Computed values

When Se₂O₅ (P2₁/c) is calculated with HSE, the calculated band gap is 4.70 eV.
When BeGaAsTe (Pmn21) is calculated with r2SCAN+rVV10, the density is 5.05 g/cm³, the energy above competing phases is 93 meV/atom and the cohesive energy is 3.48 eV/atom.
When AlBe₂AgTe₄ (I4̄2m) is calculated with HSE, the formation energy is -0.45 eV per atom.
When Ga₂CdHg₃Mg₂Cu₂Te₁₀ (C2) is calculated with r2SCAN+rVV10, the volume is 31.1 Å³ per atom.
We ran an optimally tuned hybrid with spin-orbit coupling on BaSrPH (P21/c) and found that its calculated band gap is 2.24 eV.
When Al₃GaPt₂PbO₁₁ (P6₃mc) is calculated with HSE, the calculated least direct gap is 2.39 eV.
We ran r²SCAN on the (100) surface plane of Be₃₁ZnO₃₂ (I4̄m2) and found that its surface energy is 1.59 J/m².
We ran r2SCAN+rVV10 on ScSbTe₃ (C2/c) (temperature: 300) and found that its lattice thermal conductivity along c at 300 K by the Boltzmann equation in r2SCAN is 1.50 W/(m K).